First-principles data

Crystal, System, Functional, Remark, Result
the gas-phase reaction CH3CH2CCH → CH3CHCCH + H, -, CCSD(T)//PBE0-D3(BJ), not checked against measurements, enthalpy of reaction at 298 K 371.4 kJ mol⁻¹
bimolecular gas-phase exchange Si(CH3)4 + Zn(C2H5)2 → Si(CH2CH3)(CH3)3 + Zn(C2H5)(CH3), -, ωB97M-V//ωB97X-D3(BJ), not checked against measurements, ΔH_rxn at 298 K -9.8 kJ mol⁻¹; Gibbs free energy change for the reaction at 100 °C and 1 bar -18.3 kJ mol⁻¹; Gibbs free energy change for the reaction at 200 °C and 1 bar -20.4 kJ mol⁻¹; Gibbs free energy change for the reaction at 300 °C and 1 bar -22.4 kJ mol⁻¹; Gibbs free energy change for the reaction at 400 °C and 1 bar -24.4 kJ mol⁻¹
gas-phase oxidative addition Ru(cymene) + SiH4 → RuH(cymene)(SiH3), cymene: p-cymene, PW6B95-D3(BJ)//ωB97X-D3(BJ) (ωB97X-V for some structures), the same calculation in ωB97M-V missed its lab check on transition metals' reaction enthalpies, ΔH_rxn at 298 K -225.6 kJ mol⁻¹
the gas-phase reaction Al(CH3)ClI → AlClI + CH3, -, rev-vdW-DF2//PBE0-D3(BJ), not checked against measurements, enthalpy of reaction at 298 K 320.4 kJ mol⁻¹
gas-phase reaction cyclo[C(CH2CH3)(SiCl3)CHCHCHCH] → cyclo[C(CHCH3)CHCHCHCH] + SiHCl3, -, r2SCAN+rVV10//PBE0-D3(BJ), not checked against measurements, enthalpy of reaction at 298 K 114.9 kJ mol⁻¹
the gas-phase reaction TaF4(OEt) → TaHF4 + MeCHO, -, r2SCAN-D4//PBE0-D3(BJ), not checked against measurements, enthalpy of reaction at 298 K 233.0 kJ mol⁻¹
gas-phase reaction Pt(CH3)2(CO)2 → Pt(CO)2 + C2H6, -, RPBE//PBE0-D3(BJ), not checked against measurements, enthalpy of reaction at 298 K -45.6 kJ mol⁻¹
gas-phase reaction Ru(CH2CHCH2)2(cod) → RuH(CH2CHCH2)(cod) + CH2CCH2, "cod: 1,5-cyclooctadiene", r2SCAN-D4//PBE0-D3(BJ), not checked against measurements, enthalpy of reaction at 298 K 219.7 kJ mol⁻¹
the gas-phase silylation AlF3 + SiHCl3 → Al(SiCl3)F2 + HF, -, r2SCAN-D4//ωB97X-D3(BJ), not checked against measurements, ΔH_rxn at 298 K 173.7 kJ mol⁻¹
vapor-phase oxidative addition (OA) step CuI + H2 → CuH2I, -, PW6B95-D3(BJ)//ωB97X-D3(BJ), "the same calculation in ωB97M-V missed its lab check on transition metals' reaction enthalpies; a species has a lower, rearranged form; the path may end in a higher isomer of the product; a species is a high-lying triplet, not what would really form", ΔH_rxn at 298 K 245.4 kJ mol⁻¹
the gas-phase ligand exchange MoOCl4 + AlI3 → MoOCl3I + AlClI2, -, PBE0-D3(BJ)//ωB97X-D3(BJ), not checked against measurements, ΔH_rxn at 298 K -10.1 kJ mol⁻¹
gas-phase reaction Ga(OMe)3 → GaH(OMe)2 + HCHO, -, CCSD(T)//PBE0-D3(BJ), not checked against measurements, enthalpy of reaction at 298 K 121.5 kJ mol⁻¹
gas-phase reaction AlH2(N(CH3)2) → AlH(N(CH3)2) + H, -, ωB97M(2)//PBE0-D3(BJ), not checked against measurements, enthalpy of reaction at 298 K 361.2 kJ mol⁻¹
O-atom transfer MoOCl3(g) + CO(g) → MoCl3(g) + CO2(g), -, ωB97M-V//ωB97X-D3(BJ), this method missed its lab check on transition metals' reaction enthalpies, ΔH_rxn at 298 K 28.6 kJ mol⁻¹; Gibbs free energy change for the reaction at 100 °C and 1 bar 33.8 kJ mol⁻¹; Gibbs free energy change for the reaction at 200 °C and 1 bar 35.4 kJ mol⁻¹; Gibbs free energy change for the reaction at 300 °C and 1 bar 37.1 kJ mol⁻¹; Gibbs free energy change for the reaction at 400 °C and 1 bar 38.9 kJ mol⁻¹
the gas-phase reaction AlBrI2 → AlI2 + Br, -, PBE0-D3(BJ), not checked against measurements, enthalpy of reaction at 298 K 388.3 kJ mol⁻¹; reaction entropy at 298 K and 1 bar 133 J/(mol K)
gas-phase reaction Te(iBu)2 → TeH(iBu) + Me2C=CH2, -, ωB97M(2)//PBE0-D3(BJ), not checked against measurements, enthalpy of reaction at 298 K 82.7 kJ mol⁻¹
gas-phase reaction Al(CH3CH(CH3)O)I2 → AlI2 + CH3CH(CH3)O, -, RPBE//PBE0-D3(BJ), not checked against measurements, enthalpy of reaction at 298 K 387.5 kJ mol⁻¹
gas-phase reaction SiH2Me2 → SiMe2 + H2, -, r2SCAN-D4//PBE0-D3(BJ), -, enthalpy of reaction at 298 K 246.0 kJ mol⁻¹
gas-phase reaction CH2CHCHO → CH2CHCO + H, -, RPBE//PBE0-D3(BJ), -, enthalpy of reaction at 298 K 334.5 kJ mol⁻¹
the gas-phase ligand exchange IrF6 + AlH3 → IrHF5 + AlH2F, -, r2SCAN-D4//ωB97X-D3(BJ), not checked against measurements; strong spin-orbit coupling is left out, ΔH_rxn at 298 K -183.5 kJ mol⁻¹
the gas-phase reaction Al(N(CH3)2)2I → Al(N(CH3)2)(CH3N)I + CH3, -, RPBE//PBE0-D3(BJ), not checked against measurements, enthalpy of reaction at 298 K 308.4 kJ mol⁻¹
the gas-phase reaction CF4 → CF3 + F, -, CCSD(T)//PBE0-D3(BJ), -, enthalpy of reaction at 298 K 540.4 kJ mol⁻¹
the gas-phase reaction Ni(dmap)2 + NH3 → Ni(NH2)(dmap) + Hdmap, dmap: 1-dimethylamino-2-propoxo, PBE0-D3(BJ), not checked against measurements; a ground state's spin is unsure, enthalpy of reaction at 298 K 99.1 kJ mol⁻¹; reaction entropy at 298 K and 1 bar 91 J/(mol K)
gas-phase reaction Al(CH3)3 → Al(CH3)2 + CH3, -, r2SCAN+rVV10//PBE0-D3(BJ), not checked against measurements, enthalpy of reaction at 298 K 320.5 kJ mol⁻¹